Computed values

formula	space group	system	theory	vertical relaxation of surface oxygen (negative towards the centre of the slab) [angstrom]
orthorhombic WScO4 (010) surface	Cmmm	top layer O, then ScWO2	r2SCAN+U	0.00